First-principles data

quartz (silica) [P3_221], gold interstitial, lowest-energy configuration for each charge state | DFT-HSE06 (remark: a doubtful state; it may have changed its form; not checked against measurements) | defect level E(+1/-1) − E_v, (001) biaxial strain of +2% 4.444 eV
pristine p(2×2)-reconstructed Si(100) with buckled dimers, C atom (in C2H5; bonded to 3 H and C) of reacted AlEt3 (split into C4H10Al (on Si) and C2H5 (on Si)), surface coverage 0.85 nm⁻² | HSE06 ΔSCF on r²SCAN+rVV10 geometries (remark: its lab check passed, but had no case like this; other products may be lower) | C 1s XPS peak position on a binding-energy scale zeroed at the adsorbate-free surface's vacuum level and calibrated with one measured line 289.58 eV
amorphous Si3N4 with surface densities of 4.3 NH2 and 4.3 NH per nm², reaction N-H* + WF6 → N-WF5* + HF at a full inhibitor layer of acetic acid (bound by AcOH + NH2* → C2H3O2* + NH3; 4.3 per nm²), supercell area 1.16 nm², p_gas = 10 Pa | transition-state theory on HSE06-D3(BJ)//r²SCAN+rVV10 (remark: not checked against measurements; its edge-sharing tetrahedra may be unusually reactive; one patch of a glass that a learned potential made; the slab has a lower form; with estimated vibrations) | Arrhenius activation energy E_a with the adsorbed state as initial state, T = 400 °C 1.17 eV | log10 of the forward rate constant from the adsorbed state (s⁻¹) at 400 °C 2.6 | log10 of the backward rate constant (s⁻¹) at 400 °C 1.8 | Arrhenius desorption energy E_des of the gaseous product, T = 400 °C 0.32 eV | log10 of the first-order rate constant for desorption of the gaseous product in s⁻¹ at 400 °C 12.9 | decadic logarithm of the reaction probability per incident molecule at 400 °C -10.1
amorphous In-Zn oxide (In:Zn = 1:3), Zn atom (bonded to 4 O; 3.74 Å from the defect) at an O vacancy (charge 0; the missing O was bonded to 2 In and 2 Zn; nearest metals Zn at 1.5 Å, In at 1.9 Å, In at 2.4 Å, Zn at 2.6 Å and Zn at 3.0 Å) | DFT-r2SCAN (remark: not checked against measurements; a learned potential made the glass; it may ionize in a larger cell; includes a lasting rearrangement of the glass; with the core hole its sign may differ) | initial-state zinc 1s core-electron binding energy minus its mean value in the film without defects 0.17 eV | initial-state Zn 1s core-level binding energy shift relative to the same atom in the defect-free structure -0.08 eV